Computed values

Crystal & Symmetry & Theory & Electronic permittivity & Lowest optical vibration at Γ [cm⁻¹] & Highest vibration at Γ, with the longitudinal shift [cm⁻¹] & Mean frequency of the polar vibrations [cm⁻¹] \\
\hline
CuDy₃GeSe₇ & P6₃, no. 173 & r2SCAN meta-GGA & 8.47 & 36 & 303 & 110 \\